DFT results

DFT (r2SCAN) run on cubic Y2O3 (Ia-3), F on O's site next to F on O's site, charge 0 (remark: such values missed their lab check, which had only other elements) finished: initial-state Y 3d BE shift vs. pristine bulk (one atom, 3.9 Å from defect center) = 0.23 eV, initial-state Y 3d BE shift vs. pristine bulk (one atom, 4.2 Å from defect center) = -0.20 eV